Computed values

Compound & Space group & Method & Result \\
\hline
Tl5VO5 & P1 & r²SCAN+rVV10 & change of the mean refractive index with pressure 82.71 10⁻³ per GPa; largest stress-optic coefficient 85.42 per TPa; largest acousto-optic figure of merit for longitudinal sound 546.60 10⁻¹⁵ s³/kg; largest Brillouin figure n⁷p²/ρv 5977.4 10⁻⁹ m² s/kg \\
monoclinic RbBiO2 & No. 15 & r²SCAN+rVV10 & change of the mean refractive index with pressure 29.28 10⁻³ per GPa; largest stress-optic coefficient 42.1 per TPa; largest acousto-optic figure of merit for longitudinal sound 58.53 10⁻¹⁵ s³/kg; largest Brillouin figure n⁷p²/ρv 478.9 10⁻⁹ m² s/kg \\
CaMg2P2 & P-3m1 & r²SCAN+rVV10 & change of the mean refractive index with pressure 2.41 10⁻³ per GPa; largest stress-optic coefficient 8.77 per TPa; largest acousto-optic figure of merit for longitudinal sound 1.29 10⁻¹⁵ s³/kg; largest Brillouin figure n⁷p²/ρv 158 10⁻⁹ m² s/kg \\
tetragonal Y2O(TeO3)2 & No. 138 & r2SCAN meta-GGA & change of the mean refractive index with pressure 4.94 10⁻³ per GPa; largest stress-optic coefficient 4.67 per TPa; largest acousto-optic figure of merit for longitudinal sound 2.42 10⁻¹⁵ s³/kg; largest Brillouin figure n⁷p²/ρv 139.7 10⁻⁹ m² s/kg \\
tetragonal YOI & No. 129 & r²SCAN+rVV10 & change of the mean refractive index with pressure 38.02 10⁻³ per GPa; largest stress-optic coefficient 22.27 per TPa; largest acousto-optic figure of merit for longitudinal sound 144.16 10⁻¹⁵ s³/kg; largest Brillouin figure n⁷p²/ρv 584 10⁻⁹ m² s/kg \\
tetragonal TlBO2 & No. 76 & r2SCAN meta-GGA & change of the mean refractive index with pressure 63.79 10⁻³ per GPa; largest stress-optic coefficient 24.25 per TPa; largest acousto-optic figure of merit for longitudinal sound 155.23 10⁻¹⁵ s³/kg; largest Brillouin figure n⁷p²/ρv 1222 10⁻⁹ m² s/kg \\
monoclinic TlNbO2F2 & No. 7 & r²SCAN+rVV10 & change of the mean refractive index with pressure 20.11 10⁻³ per GPa; largest stress-optic coefficient 138.1 per TPa; largest acousto-optic figure of merit for longitudinal sound 125.48 10⁻¹⁵ s³/kg; largest Brillouin figure n⁷p²/ρv 1077.8 10⁻⁹ m² s/kg \\
triclinic Rb2TlP7 & No. 1 & r²SCAN+rVV10 & change of the mean refractive index with pressure 104.44 10⁻³ per GPa; largest acousto-optic figure of merit for longitudinal sound 468.92 10⁻¹⁵ s³/kg; largest Brillouin figure n⁷p²/ρv 4807.5 10⁻⁹ m² s/kg \\
monoclinic BaSrPH & No. 14 & r²SCAN+rVV10 & change of the mean refractive index with pressure 22.95 10⁻³ per GPa; largest stress-optic coefficient 16.75 per TPa; largest acousto-optic figure of merit for longitudinal sound 36.31 10⁻¹⁵ s³/kg; largest Brillouin figure n⁷p²/ρv 1185 10⁻⁹ m² s/kg \\
Cs2GeCl2F2 & Pnma & r²SCAN+rVV10 & change of the mean refractive index with pressure 32.35 10⁻³ per GPa; largest stress-optic coefficient 14.3 per TPa; largest acousto-optic figure of merit for longitudinal sound 35.07 10⁻¹⁵ s³/kg; largest Brillouin figure n⁷p²/ρv 341.8 10⁻⁹ m² s/kg \\
tetragonal SiS2 & - & r²SCAN+rVV10 & change of the mean refractive index with pressure 31.44 10⁻³ per GPa; largest stress-optic coefficient 45.67 per TPa; largest acousto-optic figure of merit for longitudinal sound 21.23 10⁻¹⁵ s³/kg; largest Brillouin figure n⁷p²/ρv 1182 10⁻⁹ m² s/kg \\